Calculated properties

Compound; Symmetry; System; Method; Remark; Result
HBr on GaN(0001) where there are three Cl to every four outermost Ga atoms; -; non-dissociative adsorption, θ = 0.95 nm⁻²; r2SCAN+rVV10; the slab has an unscreened polarization field; "net charge of the adsorbed species by Bader partitioning 0.00 e; change in vacuum level on adsorption 0.25 eV"
Ti(OH)3-NHTi(OH)3 + HO2⁻ in water, Ti-N cleavage with the O-O bond of HO2⁻ preserved (cluster model of the oxidized surface of a nitride of Ti); -; 3 additional explicit H₂O, etchant at 1 mol L⁻¹, path starting with binding of the new group at the metal center; ωB97M-V/SMD//B3LYP-D4; "this method missed its lab check; includes the metal's uptake of water; the metal may hold too few waters; forms with a further bridge, which can be much lower, were left out"; "reactant-complex free energy at 25 °C, referenced to the free reactants -73.9 kJ mol⁻¹; ΔG of TS1 for Ti-O bond formation at 25 °C with respect to the separate reactants -59.9 kJ mol⁻¹; free energy of intermediate 1 (bond not yet cleaved, new ligand other than water bound to the metal) at 25 °C with respect to the separated reactants -61.7 kJ mol⁻¹; relative free energy of the bond-intact second intermediate bearing a new non-aqua ligand on the metal (25 °C, sum of isolated reactants set to zero) -87.0 kJ mol⁻¹; relative Gibbs energy of the third transition state (hydrogen transfer, 25 °C, separated reactants = 0) -85.8 kJ mol⁻¹; free energy of intermediate 3 with respect to the isolated reactants at 25 °C (bond not yet cleaved, metal bearing a new group other than water) -107.9 kJ mol⁻¹"
SiH4 adsorbed on Si-terminated PtSi(011) (axes b < a < c) precovered with 3.8 CH3 per nm²; -; 1.58 nm² cell; RPBE//rev-vdW-DF2; the same calculation in rev-vdW-DF2 missed its lab check on clean surfaces; "energy of adsorption (negative = exothermic) 0.15 eV; shift in adsorption energy vs. the clean surface (positive if weaker) 0.03 eV"
amorphous multicomponent oxide with In, Ga and Zn cations in a mole ratio of 4:1:1; -; "Zn atom (bonded to 4 O; 3.20 Å from the defect) at interstitial H (charge +1; as a hydroxyl; nearest metals Ga at 2.3 Å, Ga at 2.6 Å, In at 2.7 Å, Zn at 3.2 Å and In at 3.2 Å)"; HSE06 on r2SCAN geometries; "such values missed their lab check; a learned potential made the glass; the sign means little, as η is near 1"; ⁶⁷Zn quadrupolar coupling constant C_Q -17.9 MHz
reaction Ru(cymene)(chd)* → Ru(cyclo[CH2CHCHCHCHCH])(cymene)* + H* on Ru(10-15) precovered with 0.6 cymene per nm²; -; 1.69 nm² cell, chd: 1,3-cyclohexadiene, cymene: p-cymene; RPBE//rev-vdW-DF2; "the barrier may be far too high, as the path may not begin at the reactant's lowest pose; the layer rearranges into a higher form than its reference, and a lower one may exist; the search may have missed a lower arrangement of the layer"; "transition-state energy referenced to the vapor-phase reactant -0.16 eV; E_TS(covered) − E_TS(clean), both relative to the gas phase 1.69 eV"
thermal ALD of NiAl on Al-terminated NiAl(100) from Ni(Me-amd)2, then Al(CH3)2Cl, then H2; -; doses: 10 Pa for 2 s then 100 Pa for 10 s then 100 Pa for 10 s, with 5 s purges, Me-amd: N,N'-dimethylacetamidinate; a mean-field microkinetic model on r2SCAN+rVV10//rev-vdW-DF2 (worse than guessing on published processes); "this model missed its lab check; growth from the precursor alone may be false; the precursor already loosens a ligand as it lands; the model has no sink for the precursor's carbon, so any that stays limits growth; unlimited, CVD-like growth from an endless supply of gas, off the film's composition, with solid C favoured"; "net per-cycle Al growth at 100 °C 0.00 atoms/nm²; net per-cycle Ni growth at 100 °C 0.34 atoms/nm²"
germanium; -; S–vacancy pair, total magnetic moment 0 μB for q = 0 and 1 μB for q = -1; HISS; "the spin is unsure; this method missed its lab check"; "(0/−) charge transition level above the VBM 0.41 eV; (0/−) charge transition level below the CBM 0.66 eV"
1L AgSbP2S6 (CuInP2S6 prototype); -; after relaxation of an initially polar structure; HSE06 on r2SCAN+rVV10 geometries; "not checked against measurements; it has no polar well"; calculated energy gap 2.40 eV
a single W adatom on Ta(110) with Mn in a quarter of its top layer; -; -; transition-state theory on RPBE with PBEsol's prefactor; "not checked against measurements; the clean slab's structure differs between functionals; the added element's arrangement is assumed; the prefactor is assumed, and may be tenfold off"; "adatom-surface atom exchange rate per path at 25 °C 450000 s⁻¹; adatom-surface atom exchange rate per path at 100 °C 1.1e+07 s⁻¹; adatom-surface atom exchange rate per path at 250 °C 3.9e+08 s⁻¹; adatom-surface atom exchange rate per path at 400 °C 2.9e+09 s⁻¹"
initially bare Si(111), with adatoms and rest atoms (2×2), after adsorbing 15.6 F per nm²; -; reaction 1/2 F2(g) → F(surface), 1.53 nm² cell; rev-vdW-DF2//r2SCAN+rVV10; "r2SCAN+rVV10 missed its lab check on metals; a rebuilt layer, which a real surface needn't reach"; "mean differential reaction energy over the range from zero to this coverage -4.21 eV; mean ΔE_rxn from 11.7 nm⁻² up to this coverage -3.55 eV"
gas-phase ion-pair formation e⁻ + GaMe3(py) → GaMe2(py)⁺ + CH3⁻ + e⁻; -; py: pyridine; ωB97M-V//ωB97X-D3(BJ); not checked against measurements; minimum energy thermochemically required for the reaction at 0 K 7.76 eV
H-terminated diamond(111), with one H on each top C atom; -; ordered monolayer of the alkene C6H12 (C-H* + R-CH=CH2 → C-CH2CH2R*, R = butyl), 4.56 molecules/nm², 1 per cell; rev-vdW-DF2; "this kind of calculation missed its lab check; such changes were mostly too negative"; Φ_coated − Φ_uncoated (step in E_vac at zero band bending) -0.44 eV
oxidation of the Si–Ge bond in Si(OH)3-GeH3 (a cluster model of SiGe) by aqueous H2O2 in the presence of F⁻; -; 3 extra waters included explicitly, relative to the preassociated etchant at 1 M, multistep oxidation path; LC-ωPBE-D3(BJ)/SMD//B3LYP-D4; this method missed its lab check; product-complex free energy at 25 °C, referenced to the free reactants -466.9 kJ mol⁻¹
Si30B8O72 model of borosilicate glass with four B for every 15 Si; -; one H2O molecule, guest in the most stable position of one cell, its centre 2.04 Å from the nearest atom of the empty glass, nearest guest–host pair O–B at 1.63 Å; r2SCAN+rVV10; "not checked against measurements; the glass is a bond-switching model"; "solution energy E_sol (gas-phase reference, negative = bound) -0.85 eV; change in zero-point energy on dissolution 0.16 eV"
wurtzite ZnO, clean (10-10) surface; -; ordered monolayer of the carboxylic acid C13H10O2 (R-COOH → RCOO* + H*, R = biphenyl-4-yl, H* on a surface anion), 2.98 molecules/nm², 1 per cell; r2SCAN+rVV10 on rev-vdW-DF2 geometries; "this kind of calculation missed its lab check; such changes were mostly too negative"; Φ_coated − Φ_uncoated (step in E_vac at zero band bending) -1.06 eV
single B atom adsorbed on clean orthorhombic NiSi(010) (Pnma axes, b shortest); -; -; transition-state theory on RPBE with r2SCAN+rVV10's prefactor; "the same calculation in r2SCAN+rVV10 missed its lab check on barriers; it lies within the top layers, so is no ordinary adatom; probably depends on the cell's size; the thin slab distorts; the surface is metastable, as it has a lower form"; "surface-diffusion hop rate per path, lowest-barrier direction, 25 °C 0.00041 s⁻¹; surface-diffusion hop rate per path, lowest-barrier direction, 100 °C 0.82 s⁻¹; surface-diffusion hop rate per path, lowest-barrier direction, 250 °C 4800 s⁻¹; surface-diffusion hop rate per path, lowest-barrier direction, 400 °C 600000 s⁻¹"
glassy GaF3; -; ligand transfer F* + TiCl4 → Cl* + TiFCl3, which hands Cl to a top Ga atom (originally bonded to 5 F), in-plane supercell area: 1.39 nm2; r2SCAN+rVV10; "one site of one small amorphous model; the saddle may be that of another motion"; ZPE(TS) − ZPE(separated reactants) 0.02 eV
ZrO2(-111) (monoclinic, hydroxylated, bridging OH at 4.5 nm⁻²); -; O atom (bonded to C) of intact adsorbed CO, surface coverage 0.75 nm⁻²; r2SCAN ΔSCF on r2SCAN+rVV10 geometries; "its lab check passed, but had no case like this; less sure, as electrons probably drifted into a level that the hole pulls down"; "O 1s binding energy (referenced to the vacuum level of the adsorbate-free surface, calibrated to one measured line) 540.25 eV; ΔBE(O 1s) vs. the substrate peak 5.59 eV; relaxation contribution to the O 1s chemical shift with respect to the substrate peak 1.55 eV"
an adlayer of NO on Al/Ru-terminated RuAl(110); -; 1.01 nm² cell; r2SCAN+rVV10//rev-vdW-DF2; "not checked against measurements; lies above a mixture of thinner and denser layers in rev-vdW-DF2; the slab's lower magnetic state isn't used"; ΔE_ads per adsorbate (mean, 14.8 nm^-2, negative = exothermic) -1.81 eV
wurtzite AlN; P63mc; Hf on Al's site next to a vacancy of Al, charge +1, spin 3/2, about Cs symmetry, nucleus: Al with 4 N at 1.87 to 1.88 Å, 1.87 Å from the atom with the most spin, mean of 2 alike; HSE; the ground state is unsure; "aluminum-27 nuclear quadrupole coupling eQV_zz/h -2.44 MHz; asymmetry parameter η 0.87; site spin magnetisation (Voronoi-cell integration) 0.000 electrons; integrated s spin density inside the atomic PAW sphere -0.003 electrons; net p-electron spin within the atom's projector augmented-wave sphere -0.005 electrons; d contribution to the site's PAW-sphere spin magnetisation 0.004 electrons"
cubic boron nitride; F-43m; defect pair of S incorporated on the N sublattice and a B vacancy, charge -2, atom: N with 3 B at 1.47 Å, 1.7 Å from the defect; HSE06 ΔSCF on r2SCAN geometries; such values missed their lab check; N 1s binding energy shift with respect to the pristine bulk -3.63 eV
(H2)_i in amorphous In–Ga–Zn–O (In:Ga:Zn = 3:2:1); -; average over sites adjacent to voids; DD-PBE0 + transition-state theory with r2SCAN prefactors; "a learned potential made the glass; not checked against measurements"; "log10 rate of the lowest-barrier H2 diffusion hop, in s⁻¹, charge state 0, T = 100 °C -0.6; log10 rate of the lowest-barrier H2 diffusion hop, in s⁻¹, charge state 0, T = 250 °C 3.2; log10 rate of the lowest-barrier H2 diffusion hop, in s⁻¹, charge state 0, T = 400 °C 5.2"
amorphous In-Zn mixed oxide with a molar In-to-Zn ratio of 1:2; -; "O atom (bonded to 2 In and 1 Zn; to 3 In and 1 Zn without the defect; 3.14 Å from the defect) at an O vacancy holding one H (charge -1; as H on metal; the missing O was bonded to 3 Zn; nearest metals Zn at 1.7 Å, Zn at 1.7 Å, Zn at 2.8 Å, Zn at 3.1 Å and In at 3.1 Å)"; r²SCAN; "such values missed their lab check; a learned potential made the glass; it may ionize in a larger cell; metals trap two of the electrons, and in HSE06 such forms are almost never as stable as charge +1; includes a lasting rearrangement of the glass"; "C_Q (e²qQ/h) of ¹⁷O 4.25 MHz; electric field gradient asymmetry parameter 0.33"
magnesia; -; defect pair of B incorporated on the Mg sublattice and Ti incorporated on the Mg sublattice, charge +1, spin 1, about C1 symmetry, nucleus: Ti with 6 O at 2.08 to 2.25 Å, part of the defect and with the most spin; r2SCAN on HSE06 geometries; -; site spin magnetisation (Voronoi-cell integration) 1.633 electrons